DFT results

* ordered Hf<sub>0.5</sub>Zr<sub>0.5</sub>Si, film with its surfaces parallel to the (100) planes, about 11 Å thick (on the ordered crystal's own axes), with Ta for the outermost Zr: GGA-PBE average DOS within approximately ±0.2 eV of the Fermi level 0.440 states/eV per atom
* PdNiGeSi(010) surface (space group Pmn2<sub>1</sub>), 5.7 Å film: r²SCAN average DOS within approximately ±0.2 eV of the Fermi level 0.487 states/eV per atom
* Ag<sub>2</sub>CuAl<sub>2</sub> (space group Immm): revPBE+D3(BJ) average DOS within approximately ±0.2 eV of the Fermi level 0.296 states/eV per atom
* CoFe(001) surface (space group Cmme), 7.9 Å film: GGA-PBEsol average DOS within approximately ±0.2 eV of the Fermi level 1.385 states/eV per atom, degree of spin polarisation around E<sub>F</sub> -72.60 %, largest atomic spin magnetic moment 2.578 μB
* Ti2CoAl3 (space group P4mm), (110) surface, 4.1 Å film: GGA-PBEsol average DOS within approximately ±0.2 eV of the Fermi level 1.181 states/eV per atom
* C14 Laves phase ZrRu<sub>2</sub>(10-10) surface, 13.3 Å film: GGA-PBE average DOS within approximately ±0.2 eV of the Fermi level 1.300 states/eV per atom
* Mn<sub>4</sub>Cu(10-11) surface (space group R-3m), 8.5 Å film: GGA-PBEsol (remark: doubtful) average DOS within approximately ±0.2 eV of the Fermi level 1.256 states/eV per atom
* fluorite-type nickel disilicide(111) surface, 15.6 Å film: DFT-LDA average DOS within approximately ±0.2 eV of the Fermi level 0.315 states/eV per atom
* RuIr(110) surface (space group P4/mmm), 7.6 Å film: GGA-PBEsol average DOS within approximately ±0.2 eV of the Fermi level 1.155 states/eV per atom
* ordered PtGe<sub>0.5</sub>Si<sub>0.5</sub>(100) surface (space group Pmn2<sub>1</sub>), 3.6 Å film: WC average DOS within approximately ±0.2 eV of the Fermi level 0.533 states/eV per atom
* Zr<sub>4</sub>CN<sub>3</sub>(010) surface (space group C2/m), 8.1 Å film: GGA-PBEsol average DOS within approximately ±0.2 eV of the Fermi level 0.407 states/eV per atom
* ordered Hf<sub>0.5</sub>Zr<sub>0.5</sub>SeTe (space group Pm): PBE+D3(BJ) average DOS within approximately ±0.2 eV of the Fermi level 0.211 states/eV per atom
* MnFe3 (space group Cmmm), (010) surface, 6.0 Å film: GGA-PBE (remark: doubtful) average DOS within approximately ±0.2 eV of the Fermi level 1.175 states/eV per atom, degree of spin polarisation around E<sub>F</sub> -25.13 %, largest atomic spin magnetic moment 2.533 μB
* Hf2TiCN2 (space group Imm2): PBE+rVV10L average DOS within approximately ±0.2 eV of the Fermi level 0.323 states/eV per atom
* hcp aluminum(11-20) surface, 9.9 Å film: GGA-PBE average DOS within approximately ±0.2 eV of the Fermi level 0.504 states/eV per atom
* nickel monosilicide (NiSi), film with its surfaces parallel to the (100) planes, about 8 Å thick, with Ge for the outermost Si: GGA-PBE average DOS within approximately ±0.2 eV of the Fermi level 0.562 states/eV per atom